Calculated properties

GGA-PBEsol gives the (110) surface of chalcopyrite AgGaS2 (space group I-42d) (6.0 Å film) a VBM depth below vacuum of 6.02 eV. GGA-PBE predicts that the (100) facet of sodium lead oxide (Na6PbO5) (space group I4mm, #107) (t_film = 7.8 Å) has a VBM depth below vacuum of 3.71 eV. MS2 predicts that a nanosheet of tin bismuth niobium oxide (Sn2BiNbO6) (space group R3, #146) (1-layer slab) has a VBM depth below vacuum of 5.72 eV. HSE06@PBE gives ordered Ge0.5Si0.5O2(010) surface (space group Cmmm, #65) (t_film = 6.1 Å) a VBM depth below vacuum of 9.31 eV. HSE06@PBE gives a nanosheet of Bi1 Sb1 Te3 (space group R3m, #160) (3 layers thick) (remark: doubtful) a VBM depth below vacuum of 4.83 eV. HSE06 predicts that a (111)-oriented slab of strontium hydride (SrH2) (approximately 10 Å thick, with Br on the outermost H sites) has a VBM depth below vacuum of 7.32 eV. PBEsol+D3 predicts that the (11-20) surface of MgZnO2 (space group P3m1) (4.9 Å film) has a VBM depth below vacuum of 5.39 eV. r²SCAN gives Al2 O7 Si2(001) surface (space group C2/c, #15) (t_film = 8.8 Å) a VBM depth below vacuum of 6.98 eV. revPBE gives a (11-20) film of YAlO3 (about 11 Å thick, with Se for the outermost O) a VBM depth below vacuum of 6.90 eV. PBEsol+D3(BJ) gives the neutral Te vacancy (V_Te) (site 5 of 5) in a sheet of Bi3 Sb1 Se1 Te5 (calculated in a cell of 20 atoms) (remark: doubtful) a VBM depth below vacuum of 4.85 eV. GGA-PBEsol gives the (110) facet of yttrium scandium indium nitride (YSc3InN5) (space group I4mm, #107) (t_film = 6.9 Å) a VBM depth below vacuum of 3.58 eV. GGA-PBE gives the (11-20) surface of In2Ga2AlAs5 (space group R3m) (8.4 Å film) a VBM depth below vacuum of 5.03 eV.